Calculated properties

formula; symmetry; case; method; remark; result
MgCl2(10-14) surface; -; top Mg atom (originally bonded to 5 Cl) carrying 1 DME (DME = 1,2-dimethoxyethane), 1.56 nm² cell; r2SCAN+rVV10; -; "QTAIM charge of the Mg atom 1.75 e; total Bader charge of the ligands -0.02 e; outward displacement Δz of the magnesium atom 0.33 angstrom; shortest bond length between the Mg atom and the surface 2.39 angstrom; number of bonds still linking the Mg atom to the surface 5"
MgF2(110) surface; -; top Mg atom (originally bonded to 5 F) carrying 1 CH3 (the surface has 1 F fewer), 1.58 nm² cell; r2SCAN+rVV10; a state may be metastable; "QTAIM charge of the Mg atom 1.77 e; total Bader charge of the ligands -0.80 e; outward displacement Δz of the magnesium atom 0.04 angstrom; shortest bond length between the Mg atom and the surface 1.94 angstrom; number of bonds still linking the Mg atom to the surface 4"
ordered In0.75Al0.25As; P-43m, No. 215; Mg interstitial, an ordered alloy; r2SCAN+rVV10; -; Bader charge on Mg for defect charge state q = +2 1.63 e
Al2SbAs; P-4m2; interstitial Mg, an ordered alloy; r2SCAN+rVV10; -; "Bader charge on Mg for defect charge state q = +2 1.64 e; Bader charge on Mg for defect charge state q = +1 1.59 e"
Al3N4Y; Cm, No. 8; Mg on the Al site, an ordered alloy, on the 2a site with 4 N neighbours at a mean 1.95 Å; r2SCAN; this charge state isn't settled; Bader charge on Mg for defect charge state q = +2 1.69 e
clean AlN(11-20); -; reaction Mg (adatom) + Al (top layer) → Mg (top layer) + Al (adatom) (incorporation of an adatom), 1.07 nm² cell; r2SCAN+rVV10; -; "Bader charge of the Mg atom (as an adatom) 0.73 e; Bader charge of the Mg atom (in the top layer) 1.70 e"
α-stannous oxide; -; Mg interstitial; r2SCAN+rVV10; -; "Bader charge on Mg for defect charge state q = +2 1.71 e; Bader charge on Mg for defect charge state q = +1 1.71 e"
ordered Sc0.125Al0.875N; Cm, No. 8; Mg on the Al site, an ordered alloy, on the 2a site with 4 N neighbours at a mean 1.91 Å; r2SCAN; -; Bader charge on Mg for defect charge state q = -1 1.69 e
H-terminated GaN(0001); -; neutral Mg atom on Ga's site, H on three top atoms in four, 1.05 nm² cell; r2SCAN+rVV10; "includes a rearrangement of the surface; the polar slab has an unscreened field"; Bader charge of the Mg atom (in the top atomic layer (a covered site)) 1.70 e
ordered Hf0.5Zr0.5O2; Cmmm, No. 65; Mg on the Zr site; r2SCAN; this charge state isn't settled; "Bader charge on Mg for defect charge state q = +1 1.77 e; Bader charge on Mg for defect charge state q = -2 1.77 e"
alpha-quartz silicon dioxide; P3_221, No. 154; Mg interstitial; r2SCAN; -; "Bader charge on Mg for defect charge state q = +2 1.78 e; Bader charge on Mg for defect charge state q = 0 1.77 e"
tetragonal lead titanium oxide; P4mm, No. 99; Mg on the Ti site; r2SCAN; -; Bader charge on Mg for defect charge state q = -2 1.75 e